Compound, Symmetry, Case, Method, Remark, Energy of substitution [eV]
Ga5PAs4, Cm, "Se at the As position (site 1 of 2), sublattice concentration 1/12", DFT-r2SCAN, doubtful, 0.7
Cd3ZnSe3Te, P3m1, "Sb at the Te position, sublattice concentration 1/4", MACE-MPA-0 (machine-learned potential), -, 1.3
Ge3N4, I-43d, "Sb substituting for Ge, 1 in 12", RPBE, doubtful: it includes the strain energy of another functional's geometry, 3.0
TiTaAl2, P2/m, "Sn at the Al position (next to 6 Al, 2 Ta and 4 Ti), sublattice concentration 1/18", DFT-PBE, -, 0.3
Ca2Mn3O8, C2/m, "Sb substituting for Mn (site 2 of 2), 1 in 6", DFT-r2SCAN, doubtful: it includes the strain energy of another functional's geometry, 1.9
CoNi2Al3, P-3m1, "Cu at the Co position, sublattice concentration 1/6", DFT-PBEsol, -, 0.5
ZnCo2S4, I41/amd, "Al at the Zn position, sublattice concentration 1/4", MACE-MPA-0 (machine-learned potential), -, -0.6
yttrium antimonide, F-43m, "La at the Y position, sublattice concentration 1/16", DFT-PBEsol, -, -0.1
NbWSSe3, Pmm2, "Ta at the Nb position (next to 4 S and 2 Se), sublattice concentration 1/4", rVV10, -, 0.1
CoCuSi4, R-3m, "Ag at the Cu position, sublattice concentration 1/4", DFT-PBE, -, 1.4
Mo3B2, P4/mbm, "Ga at the B position, sublattice concentration 1/12", DFT-PBE, -, 2.1
FeNi2, I4/mmm, "Pt at the Fe position, sublattice concentration 1/9", DFT-r2SCAN, doubtful: it includes the strain energy of another functional's geometry, -0.3
NbWSe4, P-6m2, "Fe at the W position, sublattice concentration 1/4", MACE-MPA-0 (machine-learned potential), doubtful: it includes the strain energy of another functional's geometry, 1.5
SnSi2C3, P3m1, "Al at the Sn position, sublattice concentration 1/4", SevenNet-0 (machine-learned potential), -, -1.8
Mg3ZnO4, R-3m, "N at the O position (next to 3 Mg and 3 Zn), sublattice concentration 1/16", SevenNet-0 (machine-learned potential), -, 4.3
CrB-type ThIr, -, "Zn at the Ir position, sublattice concentration 1/12", DFT-r2SCAN, -, 1.6
ilmenite-type sodium bismuthate, -, "Hg at the Na position, sublattice concentration 1/6", DFT-PBEsol, doubtful: it includes the strain energy of another functional's geometry, 2.5
HfNbAlC, P-3m1, "N at the C position (next to 6 Hf), sublattice concentration 1/8", DFT-PBE, doubtful: it includes the strain energy of another functional's geometry, -1.8
Ca4InBi, P4mm, "Na substituting for Ca (next to 1 Bi, 8 Ca and 4 In), 1 in 16", rSCAN, doubtful: it includes the strain energy of another functional's geometry, 0.6
GaAlP2, P-4m2, "Hg at the Ga position, sublattice concentration 1/8", DFT (LDA), doubtful, 1.9
antifluorite Mg2Ge, Fm-3m, "As substituting for Ge, 1 in 8", DFT-PBEsol, -, -0.5
BaThTe4, C2/m, "I at the Te position (next to 1 Te), sublattice concentration 1/24", DFT-PBEsol, doubtful, -0.4
B1 vanadium carbide, -, "Zr at the vanadium position, sublattice concentration 1/16", DFT-PBEsol, -, 0.5
Y2ScInN4, I-4m2, "C at the N position (next to 1 In, 2 Sc and 3 Y), sublattice concentration 1/16", DFT-r2SCAN, doubtful: it includes the strain energy of another functional's geometry, 3.7
MgAg6Cl8, I4/mmm, "Se at the Cl position (6-fold site), sublattice concentration 1/16", PBEsol+D3(BJ), doubtful: it includes the strain energy of another functional's geometry, 1.3
CdS, I-4m2, "Cl substituting for S, under -0.5% of biaxial strain in the (001) plane, 1 in 16", revTPSS, doubtful: it includes the strain energy of another functional's geometry, 0.5
NaAg2, Fd-3m, "W substituting for Na, 1 in 8", PET-OMAD-S (machine-learned potential), -, 5.6
Ba2TiSnO6, Pmm2, "Cl at the O position (site 5 of 5), sublattice concentration 1/24", SevenNet-0 (machine-learned potential), -, 2.2
Y3ScCu4, Im-3m, "Sr at the Sc position, sublattice concentration 1/4", r2SCAN+D3(BJ), -, 0.7
thortveitite-type magnesium pyroarsenate, -, "P at the As position, sublattice concentration 1/6", MACE-MPA-0 (machine-learned potential), -, -3.9
potassium tetrafluoroiodate, Fmmm, "Te at the I position, sublattice concentration 1/4", DFT (LDA), -, -0.4
SnGe3, P3m1, "P at the Ge position (next to 1 Ge and 3 Sn), sublattice concentration 1/27", PBE+D3(BJ), -, 0.1